The reaction HfCl4 → HfCl3* + Cl* on hydroxylated m-ZrO2(-111) slab carrying 4.5 bridging OH per nm² (1.33 nm² surface unit cell, gas-phase pressure of 10 Pa) was studied in transition-state theory on ωB97M-V//r²SCAN+rVV10 (remark: r2SCAN+rVV10 missed its lab check on sticking probabilities; an unconfirmed saddle; includes a rearrangement of the surface; the saddle may be that of another motion; with estimated vibrations), where its log10 of the forward rate constant from the adsorbed state (s⁻¹) at 250 °C equals -0.8.
ZnEt2 adsorbed on a free sheet of graphene (non-dissociative adsorption, θ = 0.77 nm⁻²) was studied in r²SCAN+rVV10, where its deformation energy of the surface equals 0.00 eV, its adsorbate deformation energy equals 0.01 eV, its interaction energy of adsorbate and substrate frozen in their adsorbed geometries equals -0.51 eV and its E_ads,nl (nonlocal dispersion part of the adsorption energy) equals -0.32 eV.
Within DLPNO-CCSD(T)/CBS//B3LYP-D4 plus ωB97M-V/SMD solvation, the reaction of CH3C(O)OOH with Si(OH)3(CH2SiH3) in water to give CH3COOH and Si(OH)3(OCH2SiH3) (solutes in molecular (undissociated) form, 1 M in pure water, implicit solvation only) (remark: checked against only a few measurements) is found to have a ΔG of reaction (25 °C) of -315.7 kJ mol⁻¹.
Within scalar-relativistic Hartree-Fock, an isolated pair of neutral Cs and Pt atoms (lowest electronic state found, relative to the separate atoms) (remark: not checked against measurements; lacks spin-orbit coupling, which matters here) is found to have an interatomic potential at 2 Å of 3.358 eV, an interatomic potential at 2.2 Å of 1.079 eV and an interatomic potential at 2.4 Å of 0.317 eV.
Within ωB97M-V with measured sublimation enthalpies, the reaction Rh(C2H4)2(acac)(g) → Rh(s) + CH2CO(g) + 2 C2H4(g) + C2H2(g) + CO(g) + 3/2 H2(g) (acac: acetylacetonate) (remark: this method missed its lab check) is found to have a 298 K reaction enthalpy of 4.22 eV.
Within rev-vdW-DF2, NH-covered Al-terminated θ-CuAl2(001) (supercell area of 1.46 nm²) is found to have a work function for an areal density of 0.7 adsorbates per nm² of 3.85 eV, a mean net charge per adsorbate from Bader analysis, coverage 0.7 per nm² of -1.67 e, a work function for an areal density of 2.7 adsorbates per nm² of 3.24 eV, a mean net charge per adsorbate from Bader analysis, coverage 2.7 per nm² of -1.67 e, a work function for an areal density of 5.5 adsorbates per nm² of 2.47 eV and a mean net charge per adsorbate from Bader analysis, coverage 5.5 per nm² of -1.69 e.
The Fe interstitial (Fe(i)) in quartz (SiO2) (space group #154) (charge +2, spin 2, about C1 symmetry, nucleus: O with 2 Si at 1.65 to 1.68 Å and 1 Fe at 2.21 Å, 2.21 Å from the atom with the most spin) was studied in DD-PBE0 on HSE06 geometries, where its ¹⁷O Fermi contact term equals -8.55 MHz, its A_dip(¹⁷O) (A∥ = A_iso + 2A_dip) equals -1.60 MHz, its electric quadrupole interaction constant eQV_zz/h of O-17 equals 4.87 MHz and its integrated spin magnetization in the atom's Voronoi volume equals 0.029 electrons.
gaseous Ge(CF3) (name: (trifluoromethyl)germanium) was studied in ωB97X-D3(BJ), where its Hirshfeld charge of the germanium atom equals 0.24 e, its sum of Hirshfeld atomic charges over the CF3 group equals -0.24 e, its integrated spin density on the Ge atom (Hirshfeld partitioning) equals 0.92 and its spin population on CF₃ (Hirshfeld) equals 0.08.
Within r²SCAN-D4//ωB97X-D3(BJ), the gas-phase dissociative electron attachment e⁻ + THF → C4H7O (SMILES [CH]1CCCO1) + H⁻ (parent molecule: tetrahydrofuran) (remark: not checked against measurements) is found to have a thermodynamic energy threshold E_thr at 0 K of 3.03 eV.
the transition state of the gas-phase protolysis MoCp(CO)2(NO) + N2H4 → Mo(NH2NH)(CO)2(NO) + CpH (S = 0 pathway) was studied in ωB97X-D3(BJ), where its breaking molybdenum–carbon bond distance equals 2.61 Å, its Mayer bond index of the breaking Mo···C bond equals 0.63, its breaking hydrogen–nitrogen bond distance equals 1.39 Å, its Mayer bond index of the breaking H···N bond equals 0.31, its r_Mo–N (forming bond) equals 2.14 Å and its BO_Mayer(Mo–N) of the forming bond equals 0.84.
Within DFT (r2SCAN), the bound Cl–vacancy pair, with the vacancy on the Al site, in Al3Sc (space group #221) (8 Al and 4 Sc around the chlorine atom) (remark: not checked against measurements) is found to have an interstitial Cl–vacancy binding energy without zero-point correction (positive = attractive) of 3.42 eV and a vacancy trapping energy of interstitial chlorine with zero-point correction (positive when trapping is favorable) of 3.44 eV.
gaseous RuCl2(CO)2 (name: dicarbonyldichlororuthenium) was studied in PBE0-D3(BJ)//ωB97X-D3(BJ) (remark: not checked against measurements; a ground state's spin is unsure), where its adiabatic ionization energy equals 9.33 eV.
Within PBE0-D3(BJ)/SMD//B3LYP-D4, the Ge–Ge bond-breaking reaction between HF2⁻ and GeH(GeH3)(SiH3)-GeH3, a cluster model for SiGe, in water (3 extra explicit H2O, [etchant] = 1 M, direct route, no adduct) (remark: this method missed its lab check) is found to have a Gibbs free energy of association of the separated reactants into the reactant complex at 25 °C of 31.0 kJ mol⁻¹, a Gibbs energy of the transition state relative to the separated reactants (Ge-F forms, Ge-Ge breaks and H transfer, 25 °C) of 162.1 kJ/mol and a ΔGPC relative to isolated reactants (T = 25 °C) of 66.4 kJ mol⁻¹.
Within optB88-vdW//r²SCAN+rVV10, the reaction HfCp(NMe2)3 → Hf(C5H5)(NMe2)2* + NMe2* (HfCp(NMe2)3 = (cyclopentadienyl)tris(dimethylamido)hafnium) at a full inhibitor layer of 1-octanethiol (bound by OctSH → C8H17S* + ½ H2; 6.1 per nm²), less one molecule per cell, on bare Cu(111) slab (surface cell area 1.48 nm²) (remark: not checked against measurements; a lower path may exist; a surface atom is drawn up, over an unknown barrier; an inhibitor lifts off the surface, over an unknown barrier; from a constrained structure, not a true saddle; includes a rearrangement of the surface; the inhibitors move aside, over an unknown barrier) is found to have a transition-state energy referenced to the reactants at infinite separation of 6.07 eV, an activation barrier from the adsorbed state of 6.88 eV and a change in transition-state energy on inhibition, inhibited minus uninhibited, most favourable site on each surface of 6.47 eV.
The reaction TiCl3* → TiCl2* + Cl* (further dissociation; following TiCl4 → TiCl3* + Cl*; the grafted Ti is bonded to three Mo of the surface) on uncovered Mo(110) surface (1.12 nm² supercell) was studied in r²SCAN+rVV10 (remark: not checked against measurements), where its reaction energy (ΔE_rxn) equals -0.03 eV and its ΔE_rxn, product at the best site found equals -0.25 eV.
the reaction Ru(C6H6)(chd)* → Ru(chd)* + C6H6* on Al-terminated RuAl(100) (chd: 1,3-cyclohexadiene) was studied in rev-vdW-DF2 (remark: this method missed its lab check; only an estimate, as no saddle converged), where its intrinsic activation energy of the surface step, from the adsorbed reactant equals 1.56 eV and its ETS − E(gas-phase reactant) equals 0.93 eV.
Within r²SCAN+rVV10 on rev-vdW-DF2 geometries, an ordered monolayer of the sulfonic acid C8H18O3S (R-SO3H → RSO3* + H*, R = octyl, H* on a surface anion) on bare monoclinic HfO2(001) substrate (remark: not checked against measurements; a small difference, which magnifies errors; at one density or more, includes a rearrangement of the surface) is found to have an energy change per molecule added on taking the packing density from 2.53 to 3.79 per nm² (negative if energy is released) of -3.6 eV.
the gas-phase reaction ZrMe4 → ZrMe3 + Me was studied in a collision-limit estimate on r²SCAN-D4//PBE0-D3(BJ) (remark: not checked against measurements), where its upper bound on log10(k∞/s⁻¹) at 200 °C equals -13.9, its upper bound on log10(k∞/s⁻¹) at 300 °C equals -8.2 and its upper bound on log10(k∞/s⁻¹) at 400 °C equals -4.2.
Within LAK on r²SCAN geometries, an O atom (neighbours Ga at 1.83 Å (which has 5 O), Ga at 1.83 Å (3 O), Zn at 1.90 Å (4 O); 2.94 Å from the defect) at an O vacancy (charge +1; the missing O was bonded to 3 Ga; nearest metals Ga at 1.7 Å, Ga at 1.8 Å, Ga at 1.9 Å, Zn at 3.5 Å and Zn at 3.5 Å) in amorphous indium gallium zinc oxide with an atomic ratio of In:Ga:Zn = 1:3:2 (remark: a learned potential made the glass; this form is never the stable one in HSE06) is found to have a s contribution to the local spin moment in the PAW sphere of 0.006 electrons and a p-orbital spin population in the atom's PAW sphere of 0.053 electrons.
Within BEEF-vdW on rescaled rev-vdW-DF2 geometries, a layer of atomic H on the Co/Si-terminated CoSi(100) surface (10.3 H atoms per nm²) (remark: the same calculation in rev-vdW-DF2 missed its lab check on pure metals; the clean slab may be magnetic; metastable, as a structure with two adatoms bonded lies lower) is found to have a mean adsorption energy per H atom (H taken from gaseous ½ H2, negative if exothermic) of -0.08 eV.
the gas-phase dissociative electron attachment e⁻ + GaMe2(OtBu) → GaMe2⁻ + OtBu was studied in PBE0-D3(BJ)//ωB97X-D3(BJ) (remark: not checked against measurements), where its thermodynamic energy threshold E_thr at 0 K equals 3.05 eV.
Within RPBE//rev-vdW-DF2, the reaction Ta(N(CH3)2)3(NH3)* → Ta(N(CH3)2)3(NH2)* + H* on N-terminated ε-TaN(10-11) (remark: this method puts whole depositions too far uphill) is found to have an energy change of the surface reaction, each species adsorbed on its own of -1.55 eV.
Within DFT (r2SCAN), sphalerite-structure GaN:Yb (25 at.% of cations) (σ = 0, single SQS configuration, Ga36Yb12N48) (remark: not checked against measurements) is found to have an energy relative to the wurtzite phase of 68.7 meV per formula unit.
Within LAK, LuIrSi (space group #62) (at the r2SCAN equilibrium geometry, lattice constants ordered b < a < c) is found to have a mean Fermi velocity vF of 3.87 ×10⁵ m/s.
Within LAK on r²SCAN geometries, a Ga atom (neighbours O at 1.91, 1.95, 1.98 and 2.02 Å; H at 1.67 Å; nearest metal Ga at 2.89 Å; 1.67 Å from the defect) at an O vacancy holding one H (charge +1; as H on metal; the missing O was bonded to 2 Ga and 1 Zn; nearest metals Ga at 1.9 Å, Zn at 1.9 Å, Ga at 2.4 Å, Ga at 2.4 Å and Ga at 3.4 Å) in amorphous indium gallium zinc oxide with an atomic ratio of In:Ga:Zn = 2:1:1 (remark: such values missed their lab check; a learned potential made the glass) is found to have a nuclear quadrupole coupling constant C_Q of ⁷¹Ga of 6.0 MHz and a quadrupole asymmetry parameter η of 0.77.
Within DFT-PBEsol, Pca2₁ Hf0.5Zr0.5O2 with 6.25% Si on the cation sites ((111) film, 0% biaxial strain, one Hf15Zr15Si2O64 SQS, lowest-barrier unconstrained switching path found, 32 f.u.) (remark: not checked against measurements; may be too low) is found to have a polarization switching barrier of 1.4 meV per formula unit.
the gas-phase insertion reaction of GeH2 with GeH4 giving GeH3GeH3 was studied in ωB97X-D3(BJ), where its Ge Hirshfeld charge (reaction site, product) equals 0.18 e.
Within PBEsol + non-self-consistent spin-orbit coupling on rescaled r²SCAN geometries, a free-standing (100) slab, 1.16 nm thick, of Ir (space group #225) (6 layers of atoms, upper face decorated with ordered oxygen adatoms (6.7 nm⁻²), J ∥ [011], T = 300 K) (remark: not checked against measurements) is found to have a Sharvin conductance per unit width with EF shifted by -0.2 eV of 17.3 G₀/nm, a Sharvin conductance per unit width with EF shifted by -0.1 eV of 16.9 G₀/nm, a Sharvin conductance per unit width with EF shifted by +0.1 eV of 16.3 G₀/nm and a Sharvin conductance per unit width with EF shifted by +0.2 eV of 17.3 G₀/nm.
vacant O site in amorphous Ga2O3 (averaged over sites) was studied in DFT (r2SCAN) (remark: a learned potential made the glass; not checked against measurements), where its lowest single-hop vacancy migration barrier, charge +2 equals 0.57 eV.
the gas-phase reaction Bi(SiH3)Cl2 → BiCl2 + SiH3 was studied in ωB97M(2)//PBE0-D3(BJ) (remark: not checked against measurements), where its BDE at 298 K equals 201.6 kJ mol⁻¹.
Within r²SCAN+rVV10, B and Gd co-doped wurtzite AlN (8.33% and 8.33% of cation sites, respectively) (σ = 0, single SQS configuration, Al40B4Gd4N48) (remark: not checked against measurements) is found to have an a lattice parameter of 3.141 Å and a lattice constant c of 4.959 Å.
Within rev-vdW-DF2, adsorbed CH3CHI on Ru(0001) is found to have a net QTAIM charge on the adsorbate of 0.05 e, a work-function difference between the surface with and without the adsorbate, one adsorbate per 1.02 nm² of -0.98 eV and a wavenumber of the stiffest harmonic adsorbate mode of 3127 1/cm.